First-principles data

At the DFT-r2SCAN level, Fe3RhIr3 (P63/m) shows a mean Bader effective charge Q_B of Fe of 0.66 e, a mean Bader effective charge Q_B of Rh of -0.48 e and a mean Bader effective charge Q_B of Ir of -0.50 e.
At the DFT-r2SCAN level, ScPd9Ag2 (P4/mmm) shows a N(E_F) of 0.85 per eV per atom.
At the r²SCAN+rVV10 level, TeS7Cl2 (Pnma, #62) shows an n-type DOS effective mass of 3.7 mₑ, a CB effective density of states at room temperature of 1.8e+20 cm⁻³, a CB1–CB2 separation of 0.00 eV, a m_h of 2.4 mₑ, a m_h* (DOS) of 3.3 mₑ and a N_v at room temperature of 1.5e+20 cm⁻³.
According to r²SCAN+rVV10, Ba2Sr3CaS6 (C2/m, #12) has an elastic tensor component C44 of 40.9 GPa, an elastic tensor component C55 of 41.5 GPa, an elastic tensor component C66 of 32.5 GPa, an elastic tensor component C15 of -12.5 GPa, an elastic tensor component C25 of 11.8 GPa and an elastic tensor component C35 of -0.4 GPa.
According to DFT-r2SCAN, La4IrPtAg2 (P2/m, #10) has a mean Bader atomic volume of lanthanum of 24.0 Å³, a mean Bader atomic volume of iridium of 33.2 Å³, a mean Bader atomic volume of platinum of 33.7 Å³ and a mean Bader atomic volume of silver of 35.2 Å³.
At the DFT-r2SCAN level, Ti6O11(OH)2 (C2/m) shows a per-atom electron population of the occupied Ti(3d) states of 1.9, a VBM-referenced center of mass of the occupied Ti 3d partial DOS of -2.85 eV, a per-atom electron population of the occupied O(2p) states of 4.9, a VBM-referenced center of mass of the occupied O 2p partial DOS of -2.15 eV, a per-atom electron population of the occupied H(1s) states of 0.3 and a VBM-referenced center of mass of the occupied H 1s partial DOS of -5.83 eV.
At the r²SCAN+rVV10 level, InGaBi (I4mm, #107) shows a N(E_F) of 0.48 per eV per atom.
According to DFT-r2SCAN, CaMg5Au2 (Immm, #71) (remark: metallic, and in good metals electrons carry most of the heat) has a bulk-to-shear modulus ratio of 2.40, a longitudinal sound velocity of 3.90 km s⁻¹, a shear wave velocity of 2.02 km s⁻¹, a mean acoustic wave velocity of 2.26 km s⁻¹, a Debye temperature θ_D of 238 K and a minimum lattice thermal conductivity κ_min of 0.55 W/(m K).
According to DFT-r2SCAN, SrMg2S3 (P-3m1, #164) has an effective mass of electrons of 0.50 mₑ.
At the r²SCAN+rVV10 level, CsAlSi (P4/nmm, #129) shows a colour parameter L* of 69, a redness (a*) of -1, a b* coordinate in CIELAB colour space of -9 and a chroma C* of 9.
At the DFT-r2SCAN level, Sr4Ir3C5 (C2/m, #12) (remark: metallic, and in good metals electrons carry most of the heat) shows a bulk-to-shear modulus ratio of 2.78, a longitudinal sound velocity of 4.16 km s⁻¹, a shear wave velocity of 2.05 km s⁻¹, a mean acoustic wave velocity of 2.30 km s⁻¹, a Debye temperature θ_D of 256 K and a minimum lattice thermal conductivity κ_min of 0.64 W/(m K).
According to DFT-r2SCAN, Ti4WZn3 (P4/mmm, #123) has a Ti 3d partial density of states at the Fermi level per eV per Ti atom of 0.79, a W 5d partial density of states at the Fermi level per eV per W atom of 0.53 and a Zn 3d partial density of states at the Fermi level per eV per Zn atom of 0.012.
At the DFT-r2SCAN level, MgHf4SnC2 (P-6m2, #187) shows a N(E_F) of 0.30 per eV per atom.
At the DFT-r2SCAN level, Sr2Pd3PtZn4 (P-4m2, #115) shows a calculated SOC-corrected band gap of 0.00 eV.
At the DFT-r2SCAN level, BaPuF6 (Fm-3m, #225) shows a shortest Pu–F bond length of 2.15 Å and a shortest Ba–F bond length of 2.59 Å.
At the DFT-r2SCAN level, KNO (C2/m, #12) shows an effective mass of electrons of 3.20 mₑ.
At the DFT-r2SCAN level, Sc3Rh2Ag (P4/mmm, #123) shows a modulus of rigidity of 44.9 GPa, a tensile modulus of 120 GPa, a Poisson's ratio of 0.33, a ρ_calc of 7.02 g/cm3, a hydrostatic bulk modulus of 119 GPa and a universal elastic anisotropy index of 0.09.
According to DFT-r2SCAN, RhPd6Cu (P4/mmm, #123) has a μ_0M of 0.34 T and a spin polarisation at the Fermi level of -54 %.
According to r²SCAN+rVV10 shifted to the HSE06 gap, RbCeAuSe3 (Cmcm, #63) has a refractive index along the a axis at 589 nm of 3.36, a refractive index along the b axis at 589 nm of 2.79 and a refractive index along the c axis at 589 nm of 4.14.
According to DFT-r2SCAN, Zr4CN3 (R-3m, #166) has a volume-specific absorption cross-section σ_abs/V of a small sphere in H₂O (400–700 nm) of 46 μm²/μm³ and a volume-specific absorption cross-section σ_abs/V of a small sphere in H₂O (700–1350 nm) of 1.5 μm²/μm³.
According to DFT-r2SCAN, Y2AgSi2 (P4/mbm, #127) has a modulus of rigidity of 54.9 GPa, a tensile modulus of 136 GPa, a Poisson's ratio of 0.24, a ρ_calc of 5.44 g/cm3, a hydrostatic bulk modulus of 86.7 GPa and a universal elastic anisotropy index of 0.89.
According to DFT-r2SCAN, GaCr5S8 (Cm, #8) has a net magnetization of 0.00 μ_B/atom.
At the GW (G₀W₀@r²SCAN) level, Mg2CdZnS4 (I-42m, #121) shows a calculated energy band gap of 4.07 eV.
At the DFT-r2SCAN level, SrCo2GeN (Cmcm) shows a modulus of rigidity of 71.3 GPa, a tensile modulus of 175 GPa, a Poisson's ratio of 0.23, a ρ_calc of 6.61 g/cm3, a hydrostatic bulk modulus of 108 GPa and a universal elastic anisotropy index of 0.32.
According to r²SCAN+rVV10, Mg3Al2Se6 (R3, #146) has an effective mass of electrons of 0.26 mₑ.
At the r²SCAN+rVV10 level, Cs3FeS3 (Cmce) shows a m_e*[010] of 22 mₑ and an effective electron mass in the a direction of 42 mₑ.
At the DFT-r2SCAN level, CuAlCr4Se8 (F-43m, #216) shows a B_0 of 80 GPa.
According to DFT-r2SCAN, CaPd2Si2 (I4/mmm) has a R at λ = 450 nm of 44 %, a R at λ = 550 nm of 57 %, a R at λ = 633 nm of 67 % and a R at λ = 650 nm of 66 %.
According to DFT-r2SCAN, Rh4Zn2GaSn (P4/mmm, #123) has a DOS at the Fermi level (SOC included) of 0.16 per eV per atom.
According to DFT-r2SCAN, CaZrMn4Si4 (P4/mmm, #123) has a R at λ = 450 nm of 47 %, a R at λ = 550 nm of 50 %, a R at λ = 633 nm of 49 % and a R at λ = 650 nm of 50 %.
According to r²SCAN+rVV10, Sn6Se5S (C2/m, #12) has a shortest Sn–S bond length of 2.91 Å and a shortest Sn–Se bond length of 2.97 Å.
At the DFT-r2SCAN level, Nb2Mn21B6 (Fm-3m) shows a mean atomic volume of 11.3 A^3/atom.